Calculated properties

| crystal | space group | case | theory | remark | result |
|---|---|---|---|---|---|
| monoclinic P21/c ZrO2 with Si replacing 12.5% of the cations, the Si filling neighbouring cation planes one after another, normal to the polar phase's c axis | - | σ = 0, Zr28Si4O64 supercell | DFT-LDA | not checked against measurements; the monoclinic phase is strongly distorted | average ion-clamped dielectric constant ε_∞ 5.09 |
| unimolecular decomposition TaO2H⁻ → H⁻ + TaO2 in vacuum | - | - | ωB97M-V//ωB97X-D3(BJ) | not checked against measurements | D(0 K) 4.56 eV |
| zincblende aluminum arsenide | F-43m | C_Al, neutral charge state, 1 unpaired electron, defect concentration 1 × 10²⁰ cm⁻³ | PBEsol (partly with r²SCAN force constants) + T-matrix and Boltzmann transport | the same calculation in r2SCAN missed its lab check; leaves out scattering by the defect's spin or reorientation; the change in the bonds probably reaches beyond the atoms calculated; from a small supercell, whose images affect the defect strongly | average phonon-defect scattering rate at 0.5 THz 0.012 ns⁻¹; average phonon-defect scattering rate at 1 THz 0.22 ns⁻¹; average phonon-defect scattering rate at 1.5 THz 1.6 ns⁻¹; average phonon-defect scattering rate at 2 THz 9.8 ns⁻¹; average phonon-defect scattering rate at 3 THz 65 ns⁻¹; average phonon-defect scattering rate at 4 THz 59 ns⁻¹ |
| underdense amorphous InGaZnO4 of density 5.53 g/cm³ | - | Ga atom (neighbours O at 1.80, 1.81 and 1.82 Å; nearest metal Zn at 2.96 Å; 1.92 Å from the defect) at an O vacancy (charge +1; the missing O was bonded to 2 In, 1 Ga and 1 Zn; nearest metals Zn at 1.7 Å, Ga at 1.9 Å, In at 2.3 Å, In at 2.7 Å and Zn at 3.8 Å) | LAK on r²SCAN geometries | not checked against measurements; a learned potential made the glass; the isotropic part lacks core polarization; this form is never the stable one in HSE06 | a_iso for ⁶⁹Ga 123 MHz; principal ⁶⁹Ga hyperfine coupling constant of smallest magnitude 93.0 MHz; intermediate-magnitude principal value of the ⁶⁹Ga hyperfine tensor 95.0 MHz; principal value of A(⁶⁹Ga) with the largest magnitude 182 MHz |